DFT results

- lonsdaleite (carbon) (P6_3/mmc): TPSS harmonic mean of the directional hole effective masses 0.454 m₀; vs experiment: C (diamond, Fd-3m): hole mass = 1.1 m_e (single crystal, 1e+16 carriers per cm³, 300 K, type IIb, p-type, optical)